r2SCAN+D3(BJ) gives ordered LaAl0.5Ga0.5O3 (space group C2/m) a K0 of 198 GPa.
PBE+D3(BJ) predicts that a neutral Se vacancy (site 1 of 4) in NbW2MoSe8 (space group Pmm2) (24-atom cell, from the pure elements) has an E_f of 3.40 eV.
DFT-PBE predicts that Mo9B5P (space group Amm2) (middle pair) has a mean density of states in a window of roughly ±0.4 eV centred on EF of 0.608 states/eV per atom and a pair association energy (negative favors association) of -0.203 eV.
DFT-r2SCAN predicts that manganese(II) sulfide (MnS) (space group R-3m) has a calculated widest gap in the density of states around EF of 1.693 eV and a calculated E_LUMO − E_HOMO of 1.693 eV.
DFT-PBE predicts that the Sb2SeTe2 (0 1 0) surface (space group Cm) (slab thickness = 4.2 Å) has a mean nearest-neighbour distance of 2.705 Å, a height difference between the highest and lowest nuclei in the film of 4.709 Å and a shortest nearest-neighbor distance of 2.579 Å.
DFT-PBEsol predicts that TaNbC2 (space group P4/mmm) has a formation energy from the elements of -0.66 eV atom⁻¹.
DFT-PBE gives the intermetallic PdCo2 (10-10) surface (space group P63/mmc) (slab thickness = 10.9 Å) a net spin moment of 1.37 μB per atom.
DFT-PBEsol gives Tl3AsSeS2 (space group Cm) a volume per atom of 26.5 A^3/atom.